Calculated properties

SevenNet-0 (machine-learned potential) gives ZrPd2P2 (P-3m1) a shear modulus (Hill average) of 28.54 GPa, a Young's modulus (Hill average) of 80.50 GPa, an elastic constant C11 of 190.5 GPa, an elastic constant C12 of 137.1 GPa, an elastic constant C13 of 131.6 GPa and an elastic constant C33 of 169.6 GPa.

PET-MAD-S 1.6 (machine-learned potential) predicts that Ba$_{4}$SbTe$_{2}$Cl (#139) has a shear modulus (Hill average) of 17.67 GPa, a Young's modulus (Hill average) of 43.70 GPa, an elastic constant C11 of 72.78 GPa, an elastic constant C12 of 8.85 GPa, an elastic constant C13 of 8.38 GPa and an elastic constant C33 of 54.34 GPa.

PET-OMAD-S (machine-learned potential) gives TaTiSi2C4 (P3m1) a shear modulus (Hill average) of 80.50 GPa, a Young's modulus (Hill average) of 212.0 GPa, an elastic constant C11 of 338.0 GPa, an elastic constant C12 of 110.5 GPa, an elastic constant C13 of 119.4 GPa and an elastic constant C33 of 362.0 GPa.

PET-MAD-S 1.6 (machine-learned potential) gives AgCaYF$_{6}$ (#143) a shear modulus (Hill average) of 39.60 GPa, a Young's modulus (Hill average) of 104.2 GPa, an elastic constant C11 of 139.2 GPa, an elastic constant C12 of 72.31 GPa, an elastic constant C13 of 66.14 GPa and an elastic constant C33 of 161.7 GPa.

PET-OMAD-S (machine-learned potential) gives MgCu$_{6}$In (#187) a shear modulus (Hill average) of 38.91 GPa, a Young's modulus (Hill average) of 104.8 GPa, an elastic constant C11 of 154.8 GPa, an elastic constant C12 of 94.38 GPa, an elastic constant C13 of 80.23 GPa and an elastic constant C33 of 212.4 GPa.

DFT (PBEsol) predicts that NbIrPb (F-43m) has a shear modulus (Hill average) of 58.86 GPa, a Young's modulus (Hill average) of 158.8 GPa, an elastic constant C11 of 255.0 GPa, an elastic constant C12 of 136.1 GPa and an elastic constant C44 of 58.45 GPa.

DFT (PBEsol) gives CsPS3 (Immm) a shear modulus (Hill average) of 4.78 GPa, a Young's modulus (Hill average) of 12.15 GPa, a Poisson's ratio (Hill average) of 0.270, a longitudinal speed of sound in a polycrystal of 2.290 km/s and a transverse speed of sound in a polycrystal of 1.286 km/s.

PET-OMat-S (machine-learned potential) gives W$_{2}$B$_{3}$ (#44) a shear modulus (Hill average) of 197.3 GPa, a Young's modulus (Hill average) of 491.4 GPa, a Poisson's ratio (Hill average) of 0.245, a longitudinal speed of sound in a polycrystal of 6.578 km/s, a transverse speed of sound in a polycrystal of 3.820 km/s and an elastic Debye temperature of 589.1 K.

PET-OMat-S+D3(BJ) (machine-learned potential) gives ZnGa$_{2}$Se$_{3}$S (#8) a shear modulus (Hill average) of 27.96 GPa, a Young's modulus (Hill average) of 69.77 GPa, a highest zone-centre vibration of the computed cell of 317.4 cm⁻¹, an energy of mixing from ZnGa2Se4 and ZnGa2S4 in the I-42m structure of 4.388 meV/atom, a Poisson's ratio (Hill average) of 0.247 and a longitudinal speed of sound in a polycrystal of 4.112 km/s.

SG4 gives Sr₆SnGeNF (F4̄3m, No. 216) a shear modulus (Hill average) of 33.22 GPa, a Young's modulus (Hill average) of 78.26 GPa, an elastic constant C11 of 85.01 GPa, an elastic constant C12 of 18.23 GPa, an elastic constant C44 of 33.11 GPa and a Poisson's ratio (Hill average) of 0.178.

Stillinger-Weber (force field) gives Hg$_{2}$Zn$_{2}$Se$_{3}$S (#5) a shear modulus (Hill average) of 24.73 GPa, a Young's modulus (Hill average) of 65.75 GPa, a highest zone-centre vibration of the computed cell of 416.7 cm⁻¹, an energy of mixing from HgZnS2 and HgZnSe2 in the I-42d structure of 3.096 meV/atom, a Poisson's ratio (Hill average) of 0.330 and a longitudinal speed of sound in a polycrystal of 3.792 km/s.

DFT (PBEsol) predicts that MgSO$_{4}$ (#31) has a shear modulus (Hill average) of 46.37 GPa, a Young's modulus (Hill average) of 116.2 GPa, an energy relative to the Cmcm structure of 28.26 meV/atom, a Poisson's ratio (Hill average) of 0.253 and a longitudinal speed of sound in a polycrystal of 6.709 km/s.

PET-MAD-S 1.6 (machine-learned potential) predicts that CuIn3P2Te2 (P-4m2) has a shear modulus (Hill average) of 24.46 GPa, a Young's modulus (Hill average) of 63.97 GPa, an elastic constant C11 of 93.61 GPa, an elastic constant C12 of 26.67 GPa, an elastic constant C13 of 45.75 GPa and an elastic constant C33 of 76.13 GPa.

GFN1-xTB (tight binding) gives SnSi$_{5}$ (#119) a shear modulus (Hill average) of 36.32 GPa, a Young's modulus (Hill average) of 94.82 GPa, an elastic constant C11 of 136.2 GPa, an elastic constant C12 of 41.67 GPa, an elastic constant C13 of 63.62 GPa and an elastic constant C33 of 120.5 GPa.

SevenNet-0 (machine-learned potential) gives Cs$_{2}$AlH$_{5}$ (#123) a shear modulus (Hill average) of 10.82 GPa, a Young's modulus (Hill average) of 26.06 GPa, an elastic constant C11 of 25.30 GPa, an elastic constant C12 of 4.46 GPa, an elastic constant C13 of 7.67 GPa and an elastic constant C33 of 49.98 GPa.

MACE-MPA-0 (machine-learned potential) gives Mg$_{3}$Cd$_{3}$Se$_{2}$Te$_{4}$ (#156) a shear modulus (Hill average) of 12.26 GPa, a Young's modulus (Hill average) of 33.00 GPa, an elastic constant C11 of 53.63 GPa, an elastic constant C12 of 29.71 GPa, an elastic constant C13 of 23.89 GPa and an elastic constant C33 of 57.79 GPa.